Computed values

[r²SCAN] Au2Al2Sn [P63/mmc, hexagonal]: Au-5d N(EF) per eV per Au atom = 0.067, Al-3p N(EF) per eV per Al atom = 0.26, Sn-5s N(EF) per eV per Sn atom = 0.044, Sn-5p N(EF) per eV per Sn atom = 0.28
[r²SCAN] La3Mg2Pd3 [P63/mcm, hexagonal]: La-5d N(EF) per eV per La atom = 1.19, La-4f N(EF) per eV per La atom = 0.11, Pd-4d N(EF) per eV per Pd atom = 0.13
[r²SCAN] Y2Rh3Ge [P63/mmc, hexagonal]: Y-4d N(EF) per eV per Y atom = 0.50, Rh-4d N(EF) per eV per Rh atom = 0.60, Ge-4s N(EF) per eV per Ge atom = 0.058, Ge-4p N(EF) per eV per Ge atom = 0.57
[r²SCAN] W3Al4Ge2 [C2, monoclinic]: W-5d N(EF) per eV per W atom = 0.64, Al-3p N(EF) per eV per Al atom = 0.073, Ge-4s N(EF) per eV per Ge atom = 0.015, Ge-4p N(EF) per eV per Ge atom = 0.048